First-principles data

Formula & Method & Lowest optical phonon at the zone centre (negative if imaginary) [cm⁻¹] \\
\hline
CuPt-ordered InAs$_{0.5}$Sb$_{0.5}$ & DFT-PBE & 36.88 \\